According to r2SCAN meta-GGA, monoclinic V₂Cr₆Mn (C2/m) has a magnitude of C_Q(Mn) of 16.4 MHz and a highest NQR transition frequency for Mn of 4.62 MHz.
At the r2SCAN meta-GGA level, V4CuGaC2 (P-6m2) shows an E_f of -0.43 eV/atom.
According to r2SCAN meta-GGA, cubic Eu₂TcH₆ (Fm3̄m) has a minimum Tc–H interatomic distance of 1.78 Å and a minimum Eu–H interatomic distance of 2.62 Å.
According to r2SCAN+rVV10, hexagonal C₁₅H₁₅Hf (P6₃/m) has an average atomic basin volume of hafnium from Bader analysis of 17.2 Å^3, an average atomic basin volume of carbon from Bader analysis of 10.7 Å^3 and an average atomic basin volume of hydrogen from Bader analysis of 5.9 Å^3.